Computed values

At the DFT-LDA level, a 4-layer stack of GaSe in AbbA BccB CaaC AbbA stacking (stacking sequence read from the bottom up, capital letters denote anions) (remark: not checked against measurements) shows a separation of the closest atomic planes of layers 1 and 2 (numbered bottom to top) of 3.098 angstrom, a separation of the closest atomic planes of layers 2 and 3 (numbered bottom to top) of 3.097 angstrom and a separation of the closest atomic planes of layers 3 and 4 (numbered bottom to top) of 3.098 angstrom. According to r²SCAN+rVV10, one Ga atom on free-standing graphene with a single C vacancy (remark: this method missed its lab check) has an E$_{bind}$ at the most favourable binding site, free-atom reference, positive when bound of 4.53 eV, a saddle-point energy for passing through, measured from the free-atom limit of -3.07 eV, a formation energy at the most stable site, referenced to bulk Ga of -1.50 eV, a transition-state energy for passing through the sheet, relative to bulk Ga of -0.04 eV, an energy at the most stable site relative to an adatom on the pristine sheet of -3.54 eV and a ΔE$_{TS}$ for passing through the sheet (ref. adatom on pristine sheet) of -2.09 eV. According to scalar-relativistic MP2, an isolated pair of neutral S and Bi atoms (lowest electronic state found, relative to the separate atoms) (remark: not checked against measurements) has an energy relative to the separated atoms at R = 0.4 Å of 3691.7 eV, an energy relative to the separated atoms at R = 0.45 Å of 2636.4 eV, an energy relative to the separated atoms at R = 0.6 Å of 1106.3 eV, an energy relative to the separated atoms at R = 0.7 Å of 663.3 eV, an energy relative to the separated atoms at R = 0.8 Å of 405.0 eV and an energy relative to the separated atoms at R = 0.9 Å of 254.5 eV. According to ωB97M-V//r²SCAN+rVV10, the reaction AlCH3(g) + NH2* → NH(AlH(CH3))* (insertion in a surface bond) at a surface Ga atom on otherwise H-covered GaN(0001) (H on three top atoms in four, a neighbouring Ga bears H, 1.05 nm² cell) (remark: not checked against measurements; the surface rearranged as it relaxed) has a precursor-state adsorption energy before reaction (negative = bound) of -3.61 eV and a reaction energy with the separated reactants as the zero of energy, to the product of -3.24 eV. According to RPBE-D3//r²SCAN+rVV10, AlMe2Cl adsorbed on amorphous InGaZnO4 with 6.9 OH per nm² (non-dissociative adsorption, θ = 0.86 nm⁻²) (remark: not checked against measurements; one small patch, and a learned potential made the glass; counts from the monomer, though the vapour can be largely dimers; the surface is metastable, as it has a lower form; a bond of the surface opens) has an energy of adsorption, negative when adsorption is favorable of -1.86 eV. According to transition-state theory on r²SCAN+rVV10, the reaction PH2(tBu) → PH(tBu)* + H* (opening one of the surface's Si-O bonds; PH2(tBu) = (tert-butyl)phosphine) on dried amorphous SiO2, with strained, exposed Si and 1.4 free OH per nm² (1.45 nm² cell, gas at 10 Pa) (remark: this method missed its lab check on sticking probabilities; one patch of a glass that a learned potential made; the slab has a lower form; with estimated vibrations) has a log10 of the frequency factor for reaction of the adsorbed molecule in s⁻¹ at 250 °C of 13.1 and a log10 of the rate constant from the adsorbed state in s⁻¹ at 250 °C of 1.7. According to ωB97X-D3(BJ), the gas-phase oxidative addition MoCp(CO)(NO) + HI → MoHCpI(CO)(NO) has a Hirshfeld charge on Mo in the product of 0.39 e. According to ωB97X-D3(BJ), gaseous CrO2Cl has a dipole moment μ of 0.92 D. At the RPBE//rev-vdW-DF2 level, the reaction Al(C$_{2}$H$_{5}$)$_{2}$* + TiF$_{4}$* → Al(C$_{2}$H$_{5}$)$_{2}$F* + TiF$_{3}$* on the Al-terminated Al$_{3}$Ti(110) surface (remark: further bonds break past the saddle) shows an E$_{act}$ vs. separately adsorbed reactants of 0.72 eV. At the HSE06 on r²SCAN geometries level, a Ga atom (bonded to 5 O; to 4 O without the defect; 2.96 Å from the defect) at an O vacancy holding one H (charge -1; as H on metal; the missing O was bonded to 3 Ga; nearest metals Ga at 1.5 Å, Ga at 1.7 Å, Ga at 1.9 Å, Ga at 3.3 Å and Ga at 3.5 Å) in amorphous gallium zinc oxide with an atomic Ga:Zn ratio of 5:1 (remark: such values missed their lab check; a learned potential made the glass; metals trap two of the electrons, and in HSE06 such forms are almost never as stable as charge +1; the sign means little, as η is near 1) shows a C_Q(⁷¹Ga) of -21.8 MHz. According to rev-vdW-DF2, CH$_{3}$F adsorbed on a bare TiSi$_{2}$ (C54) (001) slab (non-dissociative adsorption, θ = 0.64 nm⁻²) (remark: not checked against measurements; the thin slab distorts; the surface is metastable, as it has a lower form) has an energy of adsorption, negative when adsorption is favorable of -0.62 eV. At the scalar-relativistic LDA level, the Al–Cu pair (neutral atoms, isolated) (lowest-energy state found, with respect to the isolated atoms) (remark: not checked against measurements) shows an energy relative to the separated atoms at R = 1.8 Å of -1.564 eV and an energy relative to the separated atoms at R = 2 Å of -2.742 eV. At the unimolecular rate theory on PBE0-D3(BJ) level, gaseous cyclo[CH(SiH3)CHCHCHCH] (10 Pa mixed with 100 Pa of N$_{2}$) (remark: the same calculation in ωB97M-V missed its lab check on main-group rates; faster routes may be missing) shows a common logarithm of the upper bound to the total one-step unimolecular thermal decomposition rate in s⁻¹ at 100 °C of -21.0, a common logarithm of the upper bound to the total one-step unimolecular thermal decomposition rate in s⁻¹ at 200 °C of -12.6, a common logarithm of the upper bound to the total one-step unimolecular thermal decomposition rate in s⁻¹ at 300 °C of -7.1, a common logarithm of the upper bound to the total one-step unimolecular thermal decomposition rate in s⁻¹ at 400 °C of -3.3 and a temperature at which the upper bound on the total single-step unimolecular decomposition rate constant reaches 0.01 s⁻¹ of 445 °C. At the PBE0-D3(BJ)//ωB97X-D3(BJ) level, the removal of one iodine atom from an isolated CHFI molecule to leave CHF (remark: not checked against measurements) shows a bond dissociation energy D_0 of 2.46 eV. According to r²SCAN, missing O atom near the interface of amorphous HfO$_{2}$ with amorphous In$_{2}$O$_{3}$ (2.0 Å into the amorphous HfO2 from interface 1, total charge 0, reaction: the O vacancy + H2 → 2 H on its cations) (remark: one path at one site in one model; the H2 is bound to the site; a lower spin state wasn't relaxed; not checked against measurements) has a barrier height for the reverse reaction of 1.12 eV. According to r²SCAN+rVV10, a substrate-free ZrO$_{2}$ film 8 cation layers thick, cut parallel to the (001) plane of the tetragonal P42/nmc crystal (3.6 x 3.6 x 5.2 Å reference cell for hkl, uncovered surfaces) (remark: this method missed its lab check) has an interlayer relaxation between cation layers 1 and 2 relative to the bulk (numbered from the surface, averaged over both faces) of 1.7 %, an interlayer relaxation between cation layers 2 and 3 relative to the bulk (numbered from the surface, averaged over both faces) of 0.8 %, an interlayer relaxation between cation layers 3 and 4 relative to the bulk (numbered from the surface, averaged over both faces) of 0.3 % and an interlayer relaxation between cation layers 4 and 5 relative to the bulk (numbered from the surface, averaged over both faces) of 0.2 %.